DFT results

formula; symmetry; case; functional; metastable (+/0) CTL above the VBM [eV]; metastable (0/-) CTL above the VBM [eV]
monoclinic hafnium oxide; No. 14; complex of a zirconium substitutional on hafnium and a copper interstitial defect (Zr(Hf)–Cu(i)); r²SCAN; 4.04; 3.82